DFT results

Task: estimate the harmonic transition-state theory on rev-vdW-DF2 result for the reaction Co(EtCp)2* → Co(cyclo[C(CHCH3)CHCHCHCH])(EtCp)* + H* on Si-terminated CoSi2(111) precovered with 16.1 Si per nm² (1.49 nm² cell) (remark: this method missed its lab check on clean surfaces' barriers; may be too fast, as any rise to the separated fragments isn't counted).
Answer: log10(kf/s⁻¹) at 200 °C 1.1, log10(kf/s⁻¹) at 300 °C 3.2, log10(kf/s⁻¹) at 400 °C 4.7 and log₁₀ of the surface reaction probability per collision from the gas phase at 300 °C -2.0

Task: estimate the harmonic transition-state theory on r2SCAN+rVV10//rev-vdW-DF2 result for BHOC(CF₃)(CHC(CF₃)(O))_ad → hfac_ad + BH_ad at the iridium (100) surface (hfac: hexafluoroacetylacetonate) (remark: the same calculation in rev-vdW-DF2 missed its lab check on barriers).
Answer: log10(kf/s⁻¹) at 200 °C 6.5, log10(kf/s⁻¹) at 300 °C 7.6, log10(kf/s⁻¹) at 400 °C 8.4 and log10 of the reverse rate coefficient in s⁻¹ per surface site at 300 °C, for unit coverages of the reacting species 2.1

Task: estimate the harmonic transition-state theory on r2SCAN+rVV10//rev-vdW-DF2 result for the reaction SiFN(CH3)2* → N(CH3)2* + SiF* on Si-terminated Mo5Si3(110) (remark: the same calculation in rev-vdW-DF2 missed its lab check on barriers).
Answer: log10(kf/s⁻¹) at 200 °C 0.2, log10(kf/s⁻¹) at 300 °C 2.2, log10(kf/s⁻¹) at 400 °C 3.6 and log10 of the reverse rate coefficient in s⁻¹ per surface site at 300 °C, for unit coverages of the reacting species 1.5

Task: estimate the harmonic transition-state theory on rev-vdW-DF2 result for the reaction Hf(HBr)N* → HfN* + HBr* on Hf/N-terminated HfN(100) (remark: this method missed its lab check on barriers; freeing the products takes more than this barrier; a reactant or product has no intact minimum; further bonds break past the saddle).
Answer: log10(kf/s⁻¹) at 200 °C 9.9, log10(kf/s⁻¹) at 300 °C 10.4 and log10(kf/s⁻¹) at 400 °C 10.7

Q: What does harmonic transition-state theory on optB88-vdW//rev-vdW-DF2 give for CH₃NCH₂* → CH₃N* + CH₂* on the Al/Cu-terminated θ-CuAl₂(101) surface (remark: the same calculation in rev-vdW-DF2 missed its lab check on barriers)?
A: The log10(kf/s⁻¹) at 200 °C is -1.7, the log10(kf/s⁻¹) at 300 °C is 1.0, the log10(kf/s⁻¹) at 400 °C is 2.9, the log10 of the reverse rate coefficient in s⁻¹ per surface site at 300 °C, for unit coverages of the reacting species is -2.5 and the log₁₀ of the surface reaction probability per collision from the gas phase at 300 °C is -3.1.

Q: What does harmonic transition-state theory on r2SCAN+rVV10//rev-vdW-DF2 give for the reaction SiH3N(CH3)2* → N(CH3)2* + SiH3* on Si-terminated TaSi2(10-12) precovered with 11.8 Si per nm² (1.53 nm² cell) (remark: the same calculation in rev-vdW-DF2 missed its lab check on clean surfaces' barriers)?
A: The log10(kf/s⁻¹) at 200 °C is 7.3, the log10(kf/s⁻¹) at 300 °C is 8.1, the log10(kf/s⁻¹) at 400 °C is 8.8, the log10 of the reverse rate coefficient in s⁻¹ per surface site at 300 °C, for unit coverages of the reacting species is -0.4 and the log₁₀ of the surface reaction probability per collision from the gas phase at 300 °C is -0.1.

Q: What does harmonic transition-state theory on optB88-vdW//rev-vdW-DF2 give for NH₃* dissociation to NH₂* + H* on C₂H₅/Ru(0001) with 3.9 C₂H₅ species/nm² (1.02 nm² cell) (remark: the same calculation in rev-vdW-DF2 missed its lab check on clean surfaces' barriers)?
A: The log10(kf/s⁻¹) at 200 °C is 2.3, the log10(kf/s⁻¹) at 300 °C is 4.2, the log10(kf/s⁻¹) at 400 °C is 5.5, the log10 of the reverse rate coefficient in s⁻¹ per surface site at 300 °C, for unit coverages of the reacting species is 2.0 and the log10 γ (reaction probability per gas-phase collision with the surface, no blocking by the layer, 300 °C) is -5.3.

Q: What does harmonic transition-state theory on rev-vdW-DF2 give for the reaction Rh(acac)3* → Rh(acac)2* + acac* on Rh(211) precovered with 0.6 CH₃ per nm² (1.78 nm² cell, acac: acetylacetonate) (remark: this method missed its lab check on clean surfaces' barriers; DFT didn't follow the whole path; may be too fast, as any rise to the separated fragments isn't counted)?
A: The log10(kf/s⁻¹) at 200 °C is 3.9, the log10(kf/s⁻¹) at 300 °C is 5.4 and the log10(kf/s⁻¹) at 400 °C is 6.5.

Task: estimate the harmonic transition-state theory on r2SCAN+rVV10//rev-vdW-DF2 result for the reaction Pt(CH3)2(CO)2* → Pt(CH3)(CO)2* + CH3* on Si-terminated PtSi(011) (axes b < a < c) precovered with 5.7 Cl per nm² (1.58 nm² cell) (remark: the same calculation in rev-vdW-DF2 missed its lab check on clean surfaces' barriers; the surface itself rearranges; may be too fast, as any rise to the separated fragments isn't counted).
Answer: log10(kf/s⁻¹) at 200 °C -8.2, log10(kf/s⁻¹) at 300 °C -4.8 and log10(kf/s⁻¹) at 400 °C -2.4

Task: estimate the harmonic transition-state theory on r2SCAN+rVV10//rev-vdW-DF2 result for the decomposition of SiH₃N(CH₃)₂* to SiH₂N(CH₃)₂* + H* over silicon-terminated Mo₃Si(110) with preadsorbed oxygen (16.3 atoms/nm²) (1.35 nm² cell) (remark: the same calculation in rev-vdW-DF2 missed its lab check on clean surfaces' barriers; the surface itself rearranges; the layer rearranges into a lower form than its reference; it may split as it lands; counts from the reactant's rearranged layer; the top may be too high, as its layer is in a higher form than the reactant's; the search may have missed a lower arrangement of the layer; may include a further rebuilding of the surface; may be too fast, as any rise to the separated fragments isn't counted).
Answer: log10(kf/s⁻¹) at 200 °C -0.5, log10(kf/s⁻¹) at 300 °C 1.9 and log10(kf/s⁻¹) at 400 °C 3.6

Q: What does harmonic transition-state theory on r2SCAN+rVV10//rev-vdW-DF2 give for CH₃CH₂CH₂C* → CH₃CH₂CHC* + H* on the Al-terminated Ni₂Al₃(10-11) surface (remark: the same calculation in rev-vdW-DF2 missed its lab check on barriers)?
A: The log10(kf/s⁻¹) at 200 °C is 2.1, the log10(kf/s⁻¹) at 300 °C is 4.0, the log10(kf/s⁻¹) at 400 °C is 5.4 and the log10 of the reverse rate coefficient in s⁻¹ per surface site at 300 °C, for unit coverages of the reacting species is 5.8.

Q: What does harmonic transition-state theory on RPBE//rev-vdW-DF2 give for the elementary step TiI₄(ads) + SiI₃(ads) → TiI₃(ads) + SiI₄(ads) on Si/Ti-terminated C54 TiSi₂(131) (a < b < c axis setting) (remark: only an estimate, as no saddle converged; a reactant or product has no intact minimum)?
A: The log10 of the forward rate constant in site⁻¹ s⁻¹ at 200 °C and unit coverages is -0.3, the log10 of the forward rate constant in site⁻¹ s⁻¹ at 300 °C and unit coverages is 2.0 and the log10 of the forward rate constant in site⁻¹ s⁻¹ at 400 °C and unit coverages is 3.5.

Task: estimate the harmonic transition-state theory on r2SCAN+rVV10//rev-vdW-DF2 result for NH₃* dissociation to NH₂* + H* on C₆H₆/Mo(321) with 1.2 C₆H₆ species/nm² (1.67 nm² cell) (remark: the same calculation in rev-vdW-DF2 missed its lab check on clean surfaces' barriers).
Answer: log10(kf/s⁻¹) at 200 °C 7.8, log10(kf/s⁻¹) at 300 °C 8.6, log10(kf/s⁻¹) at 400 °C 9.1 and log10 of the reverse rate coefficient in s⁻¹ per surface site at 300 °C, for unit coverages of the reacting species -5.6

Task: estimate the harmonic transition-state theory on rev-vdW-DF2 result for the formation of Al(N(CH₃)₂)F* and F* from Al(N(CH₃)₂)F₂* on the NiAl(100) surface terminated by aluminum (remark: this method missed its lab check on barriers).
Answer: log10(kf/s⁻¹) at 200 °C 8.1, log10(kf/s⁻¹) at 300 °C 9.0, log10(kf/s⁻¹) at 400 °C 9.6, log10 of the reverse rate coefficient in s⁻¹ per surface site at 300 °C, for unit coverages of the reacting species 8.7 and log₁₀ of the surface reaction probability per collision from the gas phase at 300 °C 0.0

Q: What does harmonic transition-state theory on optB88-vdW//rev-vdW-DF2 give for the reaction Al(N(CH3)2)(acac)* → Al(N(CH3)2)* + acac* on Al/Cu-terminated η2-CuAl(001) (axes b < c < a) (acac: acetylacetonate) (remark: the same calculation in rev-vdW-DF2 missed its lab check on barriers)?
A: The log10(kf/s⁻¹) at 200 °C is -2.4, the log10(kf/s⁻¹) at 300 °C is 0.7, the log10(kf/s⁻¹) at 400 °C is 2.8 and the log10 of the reverse rate coefficient in s⁻¹ per surface site at 300 °C, for unit coverages of the reacting species is 5.1.

Q: What does harmonic transition-state theory on rev-vdW-DF2 give for the reaction Ti(N(CH3)2)2Cl2* → Ti(CH3NCH2)(N(CH3)2)Cl2* + H* on Al-terminated Al3Ti(110) precovered with 17.1 Al per nm² (1.4 nm² cell) (remark: this method missed its lab check on clean surfaces' barriers; may be too fast, as any rise to the separated fragments isn't counted)?
A: The log10(kf/s⁻¹) at 200 °C is 1.3, the log10(kf/s⁻¹) at 300 °C is 3.3, the log10(kf/s⁻¹) at 400 °C is 4.7 and the log₁₀ of the surface reaction probability per collision from the gas phase at 300 °C is -8.4.